DFT results

We ran HISS on ZrFe4Au (F-43m, No. 216) (ε_biax = -1.5% in the (001) plane) and found that its calculated Eg is 0.00 eV.
When W3Si2 (P4/mbm, No. 127) is calculated with PET-MAD-S 1.6 (machine-learned potential), the average volume per atom is 14.2 Å3/atom.
We ran HSE06 on TaWCoRu5 (Immm) and found that its longitudinal sound speed in the polycrystalline material is 6.205 km s⁻¹, its transverse acoustic velocity vT in polycrystalline form is 3.405 km s⁻¹ and its Debye temperature from elastic constants is 472.6 K.
When BaBeSiO4 (Cm, No. 8) is calculated with PBEsol, the static dielectric constant κ is 9.8.